First-principles data

bare W(110) versus amorphous Si3N4 with 4.3 NH2 and 4.3 NH per nm², initial uptake of AlCl3 after the inhibitor aniline (100 Pa; a full layer wherever it stays), precursor at 10 Pa by transition-state theory on rev-vdW-DF2//r2SCAN+rVV10 (no better than guessing on published processes) (remark: this method missed its lab check on sticking probabilities; first steps on ideal surfaces, not a film's selectivity; one patch of a glass that a learned potential made; the slab has a lower form; this approach missed its lab check on selectivity; uptake on Si3N4 may be too high; uptake on W(110) may be too high) => log10 of the uptake rate on W(110) over that on Si3N4 (150 °C) 0.0, log10 of the uptake rate on W(110) over that on Si3N4 (250 °C) 0.0, log10 of the uptake rate on W(110) over that on Si3N4 (350 °C) 0.0
thermal atomic layer deposition of NiAl from sequential pulses of Ni(acac)2 and Al(CH$_3$)$_3$ on the Al/Ni-terminated NiAl(110) surface, doses: 10 Pa for 2 s then 100 Pa for 10 s, with 5 s purges, acac: acetylacetonate by a mean-field microkinetic model on optB88-vdW//rev-vdW-DF2 (worse than guessing on published processes) (remark: this model missed its lab check; the model has no sink for the precursor's carbon, so any that stays limits growth; self-limited growth, with solid C favoured; not yet steady) => net Al growth per cycle (300 °C) 0.48 atoms/nm², net Ni growth per cycle (300 °C) 0.40 atoms/nm²
amorphous HfO2 with 6.7 OH per nm², band of the bend of OH bonded to Hf (mixed with the bend of OH bonded to two Hf; the higher in wavenumber of 2 such; one mode per cell), 1.2 nm² cell by r2SCAN+rVV10 (remark: such values missed their lab check in r2SCAN+rVV10; one small patch, and a learned potential made the glass) => harmonic wavenumber 821 cm-1
amorphous mixed oxide of indium, gallium and zinc in the atomic proportions 1:1:2, Zn atom (bonded to 4 O at 1.94 to 2.02 Å), defect-free, quenched sample 3 by LAK on r2SCAN geometries (remark: such values missed their lab check; a learned potential made the glass) => quadrupole coupling C_Q of ⁶⁷Zn -5.7 MHz
amorphous SiO2 with 4.1 F per nm², ligand transfer F* + AlCl(CH3)2 → CH3* + AlFCl(CH3), which hands CH3 to a top Si atom (originally bonded to 3 O and 1 F), 1.45 nm² cell by r2SCAN+rVV10 (remark: one patch of a glass that a learned potential made) => length of the new C-Si bond in the product 1.83 Å
Ru(0001) (clean surface), ordered monolayer of the alcohol C12H26O (R-OH → RO* + ½ H2, R = dodecyl) by BEEF-vdW on rev-vdW-DF2 geometries (remark: not checked against measurements; a small difference, which magnifies errors) => reaction energy per added molecule (on going from 3.97 to 4.54 per nm², negative if favourable) -0.2 eV, reaction energy per added molecule (on going from 4.54 to 5.29 per nm², negative if favourable) -2.2 eV
amorphous In-Ga-Zn oxide (In:Ga:Zn = 2:1:1), O atom (bonded to 1 In, 1 Ga and 2 Zn; to 1 In, 1 Ga and 1 Zn without the defect; 2.50 Å from the defect) at an O vacancy holding two H (charge 0; as two H on metals; the missing O was bonded to 1 In, 1 Ga and 1 Zn; nearest metals Zn at 1.5 Å, Ga at 2.0 Å, In at 2.2 Å, Ga at 2.8 Å and Zn at 3.7 Å) by r2SCAN meta-GGA (remark: not checked against measurements; a learned potential made the glass; with the core hole its sign may differ) => initial-state O 1s binding-energy shift (relative to its element's mean in the defect-free film) -0.14 eV, initial-state O 1s binding-energy shift (relative to the same atom without the defect) 0.07 eV
ferroelectric LiNbO3 [R3c], Ru on Li's site by r2SCAN with HSE06 band edges => zero phonon line (hole capture at charge +2) 2.67 eV, relaxation energy (hole capture at charge +2) 0.92 eV, mean phonon energy (hole capture at charge +2) 66 meV, lower bound on the Huang Rhys factor (hole capture at charge +2) 13.8, classical barrier to nonradiative capture (hole capture at charge +2) 0.84 eV, emission width at 300 K (hole capture at charge +2) 0.63 eV